1. zinc titanium tungsten oxide ZnTiWO6 (space group Cm, monoclinic), uniaxially strained by +1% along [100]: DFT-LDA lattice constant a 9.591 Å, lattice constant b 3.690 Å, lattice constant c 6.357 Å, density 6.381 g/cm³, mean distance to the nearest neighbour 1.823 Å, shortest distance from O to its first shell of neighbours 1.751 Å
2. TiSiO4 (space group P2): GGA-PBE (remark: doubtful) mean electron effective mass 5.60 electron masses
3. SrAuAs (space group P63/mmc), -3% biaxial strain in the (10-10) plane: vdW-DF-C09 volume 23.4 Å³ per atom
4. calcite-type NaNO3, shear strain of +2.25% between the [0001] and [11-20] directions: GLLB-SC computed band gap 5.68 eV